Simulation summary

When lead scandium antimonate (space group Fm-3m) is calculated with r2SCAN+rVV10, averaged at 300 K, the average hole effective mass is 0.74 mₑ.
When CoMnSbO6 (space group C2) is calculated with r2SCAN+U, the computed band-gap energy is 1.0 eV.